DFT results

| Formula | Space group | System | Functional | Cell parameter a [angstrom] | Lattice parameter b [angstrom] | Lattice parameter c [angstrom] | ρ_calc [g/cc] | Average nearest-neighbor distance [angstrom] | Shortest Ge–neighbor distance in the first coordination shell [angstrom] |
|---|---|---|---|---|---|---|---|---|---|
| monoclinic Sn3Ge4Te7 | C2/m, no. 12 | (010) plane strained biaxially by -1.5% | DFT-r2SCAN | 18.64 | 4.370 | 10.51 | 6.444 | 2.992 | 2.941 |